Simulation summary

HISS predicts that an O dangling bond (backed by one Ge) near the interface of GeO2 on Ge(001) (model 2) (4.3 Å into the amorphous GeO2 from interface 2) (remark: one site in one model; shallow levels aren't counted) has a thermodynamically stable charge state across the entire band gap of Ge of -1 e.